Calculated properties

| crystal | symmetry | functional | result |
|---|---|---|---|
| Al4InPtY | P4/mmm | MS-B86bl | energy of formation -0.62 eV/atom |
| Rb2MnSnS4 | I-42m | HSE06 | volume 27.6 Å³/atom |